Calculated properties

Formula	Symmetry	System	Functional	Remark	Result
Ti2VSi5Sb	Pmmn	(001) surface	r2SCAN	on (001), nearest to V	r2SCAN E_act for surface dissociation of H2 (gas-phase initial state) 1.03 eV; r2SCAN transition-state energy for H2 dissociation 1.03 eV; r2SCAN dissociative adsorption energy of H2 (adjacent fragments) 0.63 eV
orthorhombic La3Cu4Ge4	Immm	(121) face	r2SCAN	on (121), with the saddle 0.01 eV below the gas	r2SCAN E_act for surface dissociation of H2 (gas-phase initial state) 0.00 eV